Simulation summary

Within r2SCAN+rVV10, defective monoclinic Hf0.5Zr0.5O2 (P21/c) containing non-charge-compensated O vacancies, 1.56% of O sites (in-plane cell vectors of the polar phase's (001) plane scaled by 0% biaxial strain, own orientation of lowest energy, one special quasi-random Hf16Zr16O63 cell) (remark: not checked against measurements) is found to have a mean static permittivity (at fixed strain) of 18.6, a static permittivity normal to the film (at fixed strain, with its long axis along the film's normal and its twofold axis in the film's plane) of 15.4, a mean optical permittivity of 4.94, a lowest principal static permittivity (at fixed strain) of 15.0, a middle principal static permittivity (at fixed strain) of 19.8 and a highest principal static permittivity (at fixed strain) of 20.8. adsorbed (CH3)3CNH on silicon-terminated MoSi2(10-11) (hexagonal polymorph) was studied in rev-vdW-DF2, where its net Bader charge on the adsorbate equals -0.71 e, its work function change on adsorption (one adsorbate per 1.07 nm²) equals -0.77 eV and its highest harmonic wavenumber of the adsorbate equals 3149 cm-1.